r2SCAN+rVV10 gives Mn3Cr2S6 (P-31m) a ΔH_f of -1.03 eV atom⁻¹.
r2SCAN predicts that LiNbN2 (#11) has a ΔH_f of -1.11 eV atom⁻¹.
r2SCAN+rVV10 gives Sr(H2PO4)2·H2O (#2) a ΔH_f of -1.94 eV atom⁻¹. When Sr(H2PO4)2(H2O) (phase not stated) is measured, the formation enthalpy is -819.4 kcal/mol, or -1.974 eV/atom (298 K).
r2SCAN+rVV10 predicts that monoclinic aluminum niobate has a ΔH_f of -3.13 eV atom⁻¹.
PBE predicts that Pd3Sn7Sb2 (P3m1) has a ΔH_f of -0.26 eV atom⁻¹.
r2SCAN gives BaNi2GeP (P4/nmm) a ΔH_f of -0.67 eV atom⁻¹.
PBE gives Sm2Zn6Ge3 (#189) a ΔH_f of -0.41 eV atom⁻¹.
PBE predicts that CaPtSi3 (#107) has a ΔH_f of -0.65 eV atom⁻¹.
r2SCAN+U predicts that cobalt metagermanate (#43) has a ΔH_f of -1.58 eV atom⁻¹.
r2SCAN gives Ni2SnS2 (#60) a ΔH_f of -0.34 eV atom⁻¹.
r2SCAN+rVV10 gives La2O2Cl (#129) a ΔH_f of -3.38 eV atom⁻¹.
r2SCAN gives La3Pd3GaP2 (P63/mmc) a ΔH_f of -1.23 eV atom⁻¹.
r2SCAN+U gives CaFeF6 (#9) a ΔH_f of -2.90 eV atom⁻¹.
r2SCAN+U gives Rb2CoPdF6 (#12) a ΔH_f of -2.36 eV atom⁻¹.
r2SCAN gives AcCu3Tc4O12 (Im-3) a ΔH_f of -1.66 eV atom⁻¹.
r2SCAN gives Y3Mg3Co4 (#38) a ΔH_f of -0.06 eV atom⁻¹.